Computed values

We ran binary-encounter-Bethe (BEB) theory on Hartree-Fock orbitals with an ωB97M-V threshold on gaseous WO2(NEt2)2 (name: bis(diethylamido)dioxotungsten) (remark: not checked against measurements) and found that its total cross section for ionization by electron impact at 10 eV is 0.303 Å², its total cross section for ionization by electron impact at 12 eV is 0.722 Å², its total cross section for ionization by electron impact at 15 eV is 2.44 Å², its total cross section for ionization by electron impact at 20 eV is 8.61 Å², its total cross section for ionization by electron impact at 30 eV is 18.7 Å² and its total cross section for ionization by electron impact at 50 eV is 27.9 Å².

When the reaction AlH3(N(CH3)3)* → AlH2(N(CH3)3)* + H* on Al-terminated Al3Ta(110) precovered with 7.2 Cl per nm² (1.4 nm² cell) is calculated with harmonic transition-state theory on optB88-vdW//rev-vdW-DF2 (remark: the same calculation in rev-vdW-DF2 missed its lab check on clean surfaces' barriers; the surface itself rearranges; an adsorbed state may be short-lived; the layer has a lower arrangement that the search missed; may include a further rebuilding of the surface; may be too fast, as any rise to the separated fragments isn't counted), the decadic logarithm of the forward rate coefficient in s⁻¹ at 200 °C is 12.0, the decadic logarithm of the forward rate coefficient in s⁻¹ at 300 °C is 12.1 and the decadic logarithm of the forward rate coefficient in s⁻¹ at 400 °C is 12.2.

When mode I cleavage on (10-10) in hafnium disulfide [No. 164] (1T, interplanar spacing at the cut 1.05 Å, S outermost on both halves) is calculated with r2SCAN+rVV10, the tensile stress across the cleavage plane when rigidly opened by 0.15 Å is 9.20 GPa, the tensile stress across the cleavage plane when rigidly opened by 0.3 Å is 14.1 GPa, the tensile stress across the cleavage plane when rigidly opened by 0.45 Å is 16.0 GPa, the tensile stress across the cleavage plane when rigidly opened by 0.53 Å is 16.2 GPa, the tensile stress across the cleavage plane when rigidly opened by 0.6 Å is 16.1 GPa and the tensile stress across the cleavage plane when rigidly opened by 0.8 Å is 14.5 GPa.

When chromium impurity atoms dissolved in rhodium silicide [No. 62] (chemical-potential range limited by precipitation of the pure elements or by vacancies forming spontaneously, without other compounds as competing phases) is calculated with PBEsol on r2SCAN geometries (remark: not checked against measurements), the activation energy for interstitial diffusion at equilibrium under Rh-rich conditions, referenced to the most stable site is 2.95 eV and the activation energy for interstitial diffusion at equilibrium under Si-rich conditions, referenced to the most stable site is 4.54 eV.

We ran rev-vdW-DF2 on the band of the O-H stretch of hydrogen-bonded OH bonded to two Al (the higher in wavenumber of 2 such; one mode per cell) at the reacting site before the step O-H* + O-HfCl3* → (O)2HfCl2* + HCl (earlier: HfCl4 binds at O-H and loses Cl as HCl) on hydroxyl-covered (0001) face of alpha-Al2O3 with 15.3 bridged OH groups/nm² (simulation cell of 1.4 nm²) (remark: not checked against measurements) and found that its IR intensity per cell from the dynamic dipole normal to the surface is 62 km/mol.

When a Ga-for-N substitution (Ga_{N}) in Nb4N3 [No. 139] (most favorable crystallographically distinct site) is calculated with DFT (r2SCAN) (remark: not checked against measurements), the defect formation energy of dissolved Ga, chemical potentials set by bulk Ga and N2 is 6.37 eV.

When oxygen vacancy with incorporated nitrogen near the interface between amorphous HfO2 and the amorphous In2O3 beneath it (z = 1.3 Å into amorphous In2O3, with z = 0 at interface 1) is calculated with HISS (remark: one site in one model; shallow levels aren't counted; the passivant doesn't stay bonded at the defect; the defect moves or rebonds away from this site; includes a wider rearrangement of the stack; a more oxidized form may be more stable), the stable charge state at the VBM of amorphous In2O3 is 5 e.

When a Sc vacancy neighboring an Al-for-Sc substitution (V_{Sc}–Al_{Sc}) in cubic scandium oxide (lowest formation energy configuration for each q) is calculated with hybrid DFT (HSE06) (remark: not checked against measurements), the defect relaxation volume for q = 0 is -4.2 Å³.

We ran r2SCAN ΔSCF on r2SCAN+rVV10 geometries on an N atom (in Cl3H2NTa; bonded to 2 H and Ta; accepting an H bond from N) of the adsorbed product of the step N-TaCl4* + NH2 → N-TaCl3(NH2)* + Cl (earlier: TaCl5 binds at N-H and loses Cl as HCl) on θ-TaN(0001), with a full layer of NH in the places of the next N (θ = 1.12 nm⁻²) (remark: not checked against measurements; an idealized termination; the slab is probably too thin, so it may be 0.4 eV off; the product may have lower forms) and found that its N 1s BE shift from N with 3 bonded H neighbors in NH3 vapor (WF of the adsorbate-free surface added) is -4.64 eV, its initial-state N 1s binding energy shift (vs. N bound to 3 H in gaseous NH3, work function of the adsorbate-free surface added) is -0.93 eV and its final-state (FS) term of the N 1s CLS (ref. N bound to 3 H in NH3 gas, adsorbate-free surface WF added) is -3.71 eV.

We ran HSE06-D3(BJ)//r2SCAN+rVV10 with a CCSD(T) cluster correction on the etch step (*Si)2(*SiCl)SiCl + H(g) → (*Si)(*SiCl)SiHCl + *Si• (H• breaking the Si-Si back bond) on Si(100)-(2×1):Cl with one Cl on each dimer atom (cell area 1.18 nm²) (remark: this method missed its lab check on barriers; semilocal DFT tends to lower or remove radicals' barriers; the saddle may be that of another motion) and found that its reaction barrier with respect to the adsorbed reactant is 0.03 eV, its transition-state energy relative to the separated reactants is 0.01 eV, its Eb,rev is 0.82 eV and its overall barrier (largest rise from any state to a later one) is 0.03 eV.

When SiH2Cl2 adsorbed on Si-terminated IrSi(011) (axes b < a < c) precovered with 4.4 PF3 per nm² (A = 1.57 nm²) is calculated with optB88-vdW//rev-vdW-DF2 (remark: the same calculation in rev-vdW-DF2 missed its lab check on clean surfaces), the adsorption energy, with more negative values meaning stronger binding is -0.46 eV.

When Li on Mg's site next to N on O's site in MgO [Fm-3m] (charge +3, Cs symmetry, local vibrational mode: the 3rd highest of 3, shared by the defect's Li and N) is calculated with DFT (r2SCAN), the kinetic energy distribution (KED) fraction for the Li atom in the defect is 0.68, the kinetic energy distribution (KED) fraction for the N atom in the defect is 0.19 and the angle of the mode eigenvector to a ⟨111⟩ axis at the defect's lithium atom is 3 °.

When COOH adsorbed on Mo(321) precovered with 1.2 C6H6 per nm² (1.67 nm² cell) is calculated with rev-vdW-DF2, the net atoms-in-molecules (AIM) charge of the adsorbate is -0.92 e, the work function shift upon adsorption is 0.12 eV and the upper end of the adsorbate's harmonic vibrational spectrum is 3495 1/cm.

We ran PBEsol on HSE06 geometries on interstitial O neighboring a S-for-O substitution (O_{i}–S_{O}) in α-quartz silica (charge +1, spin 1/2, about C1 symmetry, nucleus: S with 1 O at 1.57 Å and 1 Si at 2.17 Å, part of the defect and with the most spin) (remark: the isotropic part lacks core polarization) and found that its A_iso(³³S) is 12.3 MHz and its dipolar part T of the ³³S hyperfine tensor (A∥ = A_iso + 2T) is 68.9 MHz.

We ran RPBE on r2SCAN geometries on Fe diffusion by exchange with a vacancy in tantalum carbide [No. 225] (substituting for Ta, as a complex with a vacant Ta site) (remark: the same calculation in r2SCAN missed its lab check) and found that its activation energy of diffusion at a fixed vacancy concentration is 4.20 eV.

When a Ge-for-Zr substitution neighboring a Ge-for-Zr substitution (Ge_{Zr}–Ge_{Zr}) in monoclinic zirconia [No. 14] (lowest formation energy configuration for each q) is calculated with DD-r2SCAN (remark: not checked against measurements), the lowest eigenvalue of the elastic dipole tensor in charge state -2, with the Fermi level at the VBM (positive for lattice expansion) is -6.6 eV, the intermediate principal value of the force dipole tensor (elastic dipole, positive for dilation of the crystal) in the -2 charge state, EF at the valence band top is 7.1 eV and the maximum principal elastic dipole, charge -2, EF − E_VBM = 0 (positive for expansion) is 12.4 eV.